DFT results

amorphous indium gallium zinc oxide with an atomic ratio of In:Ga:Zn = 4:1:1, Ga atom (bonded to 4 O and 1 H; to 5 O without the defect; 1.93 Å from the defect) at an O vacancy holding one H (charge +1; as H on metal; the missing O was bonded to 2 In and 2 Ga; nearest metals Ga at 1.8 Å, Ga at 2.0 Å, In at 2.3 Å, In at 2.4 Å and Ga at 3.4 Å) | DFT (r2SCAN) (remark: not checked against measurements; a learned potential made the glass; without the cell's charged background, about 0.2 eV higher per unit of positive charge; with the core hole its sign may differ) | initial-state Ga 1s binding energy relative to the average for gallium in the defect-free film 0.61 eV | initial-state Ga 1s core-level binding energy shift relative to the same atom in the defect-free structure 0.63 eV
amorphous indium gallium zinc oxide with an atomic ratio of In:Ga:Zn = 2:2:1, Ga atom (bonded to 4 O; 2.27 Å from the defect) at interstitial H (charge +1; as a hydroxyl; nearest metals Ga at 2.3 Å, Ga at 2.3 Å, Zn at 2.4 Å, Zn at 2.5 Å and In at 2.6 Å) | DFT (r2SCAN) (remark: not checked against measurements; a learned potential made the glass; includes a lasting rearrangement of the glass; without the cell's charged background, about 0.2 eV higher per unit of positive charge; with the core hole its sign may differ) | initial-state Ga 1s binding energy relative to the average for gallium in the defect-free film 0.34 eV | initial-state Ga 1s core-level binding energy shift relative to the same atom in the defect-free structure 0.10 eV
amorphous indium gallium zinc oxide with an atomic ratio of In:Ga:Zn = 5:1:3, Ga atom (bonded to 4 O; 2.22 Å from the defect) at interstitial H (charge -1; as H on metal; nearest metals In at 1.9 Å, In at 2.1 Å, Ga at 2.2 Å, Zn at 3.0 Å and Zn at 3.1 Å) | DFT (r2SCAN) (remark: not checked against measurements; a learned potential made the glass; usually not the lowest form at this charge; without the cell's charged background, about 0.2 eV higher per unit of positive charge; with the core hole its sign may differ) | initial-state Ga 1s binding energy relative to the average for gallium in the defect-free film -0.19 eV | initial-state Ga 1s core-level binding energy shift relative to the same atom in the defect-free structure -0.15 eV
amorphous Ga-Zn mixed oxide with a molar Ga-to-Zn ratio of 1:1, Ga atom (bonded to 4 O; 2.42 Å from the defect) at interstitial H (charge -1; as a hydroxyl; nearest metals Ga at 2.2 Å, Ga at 2.4 Å, Zn at 2.4 Å, Zn at 2.6 Å and Zn at 2.7 Å) | DFT (r2SCAN) (remark: not checked against measurements; a learned potential made the glass; metals trap two of the electrons, and in HSE06 such forms are almost never as stable as charge +1; includes a lasting rearrangement of the glass; without the cell's charged background, about 0.2 eV higher per unit of positive charge; with the core hole its sign may differ) | initial-state Ga 1s binding energy relative to the average for gallium in the defect-free film -0.03 eV | initial-state Ga 1s core-level binding energy shift relative to the same atom in the defect-free structure -0.16 eV
amorphous In-Ga-Zn oxide (In:Ga:Zn = 1:1:2), Ga atom (with a share of the trapped electrons; neighbours O at 1.87, 1.88 and 1.89 Å; nearest metal Ga at 2.55 Å; 1.83 Å from the defect) at an O vacancy (charge 0; the missing O was bonded to 2 Ga and 1 Zn; nearest metals Ga at 1.5 Å, Ga at 1.8 Å, Ga at 3.2 Å, Zn at 3.3 Å and Zn at 3.4 Å) | DFT (r2SCAN) (remark: not checked against measurements; a learned potential made the glass; includes a lasting rearrangement of the glass; with the core hole its sign may differ) | initial-state Ga 1s binding energy relative to the average for gallium in the defect-free film -0.14 eV | initial-state Ga 1s core-level binding energy shift relative to the same atom in the defect-free structure 0.21 eV
amorphous InGaZnO4, Ga atom (bonded to 4 O; 3.75 Å from the defect) at an O vacancy (charge +2; the missing O was bonded to 2 In and 1 Ga; nearest metals In at 2.3 Å, Ga at 2.9 Å, In at 3.0 Å, Ga at 3.7 Å and Ga at 3.8 Å) | DFT (r2SCAN) (remark: not checked against measurements; a learned potential made the glass; without the cell's charged background, about 0.2 eV higher per unit of positive charge; with the core hole its sign may differ) | initial-state Ga 1s binding energy relative to the average for gallium in the defect-free film -0.36 eV | initial-state Ga 1s core-level binding energy shift relative to the same atom in the defect-free structure 0.09 eV
amorphous In-Ga mixed oxide with a molar In-to-Ga ratio of 2:1, Ga atom (bonded to 5 O; 3.67 Å from the defect) at an O vacancy holding two H (charge 0; as two H on metals; the missing O was bonded to 3 In and 1 Ga; nearest metals Ga at 1.9 Å, In at 2.2 Å, In at 2.3 Å, In at 2.5 Å and In at 3.4 Å) | DFT (r2SCAN) (remark: not checked against measurements; a learned potential made the glass; with the core hole its sign may differ) | initial-state Ga 1s binding energy relative to the average for gallium in the defect-free film -0.31 eV | initial-state Ga 1s core-level binding energy shift relative to the same atom in the defect-free structure -0.10 eV
amorphous In-Ga mixed oxide with a molar In-to-Ga ratio of 1:2, Ga atom (neighbours O at 1.81, 1.84, 1.86 and 1.91 Å; nearest metal Ga at 2.71 Å; 3.41 Å from the defect) at an O vacancy (charge +2; the missing O was bonded to 1 In and 2 Ga; nearest metals Ga at 2.1 Å, In at 2.1 Å, Ga at 2.2 Å, Ga at 2.6 Å and Ga at 3.4 Å) | DFT (r2SCAN) (remark: not checked against measurements; a learned potential made the glass; includes a lasting rearrangement of the glass; without the cell's charged background, about 0.2 eV higher per unit of positive charge; with the core hole its sign may differ) | initial-state Ga 1s binding energy relative to the average for gallium in the defect-free film 0.39 eV | initial-state Ga 1s core-level binding energy shift relative to the same atom in the defect-free structure 0.35 eV
amorphous In-Ga oxide (In:Ga = 1:1), Ga atom (bonded to 5 O; 2.91 Å from the defect) at interstitial H (charge -1; as a hydroxyl; nearest metals In at 2.7 Å, In at 2.7 Å, Ga at 2.9 Å, In at 3.0 Å and In at 3.0 Å) | DFT (r2SCAN) (remark: not checked against measurements; a learned potential made the glass; metals trap two of the electrons, and in HSE06 such forms are almost never as stable as charge +1; without the cell's charged background, about 0.2 eV higher per unit of positive charge; with the core hole its sign may differ) | initial-state Ga 1s binding energy relative to the average for gallium in the defect-free film -0.08 eV | initial-state Ga 1s core-level binding energy shift relative to the same atom in the defect-free structure 0.20 eV
amorphous indium gallium zinc oxide with an atomic ratio of In:Ga:Zn = 1:3:2, Ga atom (neighbours O at 1.84, 1.88, 1.94, 1.99 and 2.08 Å; nearest metal Ga at 2.84 Å), defect-free, melt-quenched sample 3 | DFT (r2SCAN) (remark: not checked against measurements; a learned potential made the glass) | initial-state Ga 1s binding energy relative to the average for gallium in the defect-free film 0.16 eV
amorphous In-Ga-Zn oxide (In:Ga:Zn = 3:1:1), Ga atom (bonded to 4 O; 3.83 Å from the defect) at an O vacancy (charge +2; the missing O was bonded to 3 In; nearest metals In at 2.6 Å, In at 2.6 Å, In at 2.7 Å, In at 3.1 Å and In at 3.5 Å) | DFT (r2SCAN) (remark: not checked against measurements; a learned potential made the glass; without the cell's charged background, about 0.2 eV higher per unit of positive charge; with the core hole its sign may differ) | initial-state Ga 1s binding energy relative to the average for gallium in the defect-free film 0.17 eV | initial-state Ga 1s core-level binding energy shift relative to the same atom in the defect-free structure 0.16 eV
amorphous indium gallium zinc oxide with an atomic ratio of In:Ga:Zn = 1:4:1, Ga atom (bonded to 5 O; 3.43 Å from the defect) at an O vacancy holding two H (charge +2; as one H on metal and a hydroxyl; the missing O was bonded to 1 In and 2 Ga; nearest metals Ga at 1.6 Å, Ga at 2.0 Å, In at 2.6 Å, Ga at 3.2 Å and Ga at 3.3 Å) | DFT (r2SCAN) (remark: not checked against measurements; a learned potential made the glass; without the cell's charged background, about 0.2 eV higher per unit of positive charge; with the core hole its sign may differ) | initial-state Ga 1s binding energy relative to the average for gallium in the defect-free film -0.23 eV | initial-state Ga 1s core-level binding energy shift relative to the same atom in the defect-free structure 0.15 eV